First-principles data

Formula; Space group; System; Functional; Work function [eV]
tetragonal pentamolybdenum trisilicide(211) surface; I4/mcm, no. 140; -; GGA-PBEsol; 4.61
W11Al4; P-1; (-221) surface; r2SCAN meta-GGA; 4.83
Th5AsSe4(010) surface; Immm, no. 71; -; r2SCAN meta-GGA; 2.70
Y2Ru2Al; Immm; (112) surface; r2SCAN meta-GGA; 3.72
Zr2ZnAl3(02-21) surface; R-3m, no. 166; -; r2SCAN meta-GGA; 4.03
SrIn2As2(10-10) surface; P6_3/mmc, no. 194; -; r2SCAN meta-GGA; 3.35
Hf4In5Al(001) surface; C2/m, no. 12; -; r2SCAN+rVV10; 4.36
RhPt2(110) surface; Immm, no. 71; -; r2SCAN meta-GGA; 5.47
Zr5In3Si(21-30) surface; P6_3/mcm, no. 193; -; r2SCAN+rVV10; 4.34
Pd2AuHg(111) surface; Fm-3m, no. 225; -; RPBE; 4.46
NiRh2(013) surface; Immm, no. 71; -; r2SCAN meta-GGA; 5.00
cubic perovskite BaNbO3(110) surface; Pm-3m, no. 221; -; r2SCAN+rVV10; 3.06
triiron aluminide (Fe3Al); Fm-3m, no. 225; (331) facet; r2SCAN meta-GGA; 4.33
Ti8Sb(301) surface; I4/mmm, no. 139; -; r2SCAN meta-GGA; 4.38
Sc2Ir5ZnB2(110) surface; P4/mbm, no. 127; -; r2SCAN meta-GGA; 4.23
Zr2Ge(111) surface; I4/mcm, no. 140; -; DFT-LDA; 3.98
TaNi3(001) surface; Pmmn, no. 59; without spin polarization; r2SCAN meta-GGA; 4.86
GdPt5Sb; R-3; (01-15) surface; r2SCAN meta-GGA; 4.58
Mn3Co4Al(211) surface; I4/mmm, no. 139; -; r2SCAN meta-GGA; 4.04
Dy2Rh3Si(01-15) surface; R-3m, no. 166; -; r2SCAN meta-GGA; 3.57
Hf11N12(001) surface; P-1, no. 2; -; GGA-PBEsol; 2.47
NiPdAl2; P4/mmm; (110) surface, no spin; r2SCAN meta-GGA; 4.84
Fe4Ga13(100) surface; C2/m, no. 12; -; r2SCAN meta-GGA; 4.27
MnRhBi2Sb(010) surface; Cmmm, no. 65; -; r2SCAN+rVV10; 4.28
ThMoSn2(010) surface; Pnma, no. 62; -; r2SCAN+rVV10; 3.87
Zr5TaSi4(120) surface; P4/m, no. 83; -; r2SCAN meta-GGA; 4.18
Tb2Ir2Cu; Immm; (101) surface; r2SCAN meta-GGA; 2.99
SrNi3B; Imma; (011) surface, no spin; r2SCAN+rVV10; 2.86
Hf2Zr3N4; C2/m; (20-3) surface; r2SCAN meta-GGA; 2.68
Er3CuGa3; C2/m; (100) surface; r2SCAN meta-GGA; 2.72
Zr8C3O2(10-1) surface; C2/m, no. 12; -; r2SCAN meta-GGA; 3.71
Hf2In; I4/mcm; (312) surface; r2SCAN meta-GGA; 4.13